r2SCAN run on PtIr2 (Cmcm), (010) face, 11.6 Å film finished: surface energy = 2.4 J/m²
LDA run on Al2RhRu2Nb (P4mm), (110) face, 8.6 Å film (remark: doubtful: it includes the strain energy of another functional's geometry) finished: surface energy = 2.4 J/m²
r2SCAN run on Hf2TiCrN4 (I-4m2), (100) surface, 10.9 Å film (remark: doubtful) finished: surface energy = 1.3 J/m²
SOGGA run on ErCu2Si2 (I4/mmm), (100) surface, 3.9 Å film (remark: doubtful: it includes the strain energy of another functional's geometry) finished: surface energy = 1.7 J/m²
LDA run on Cu7Ag2 (R-3), (11-20) face, 9.1 Å film (remark: doubtful: it includes the strain energy of another functional's geometry) finished: surface energy = 1.6 J/m²
LDA run on Al2SrGe2O8 (P-3), (10-11) face, 11.9 Å film (remark: doubtful: it includes the strain energy of another functional's geometry) finished: surface energy = 1.2 J/m²
PBEsol run on ordered Hf1.5Zr0.5BiP (P3m1), (11-20) face, 5.7 Å film finished: surface energy = 1.6 J/m²
MACE-MPA-0 (machine-learned potential) run on TaNb2VO8 (Imm2), (010) face, 3.4 Å film (remark: not the ground state) finished: surface energy = 0.9 J/m²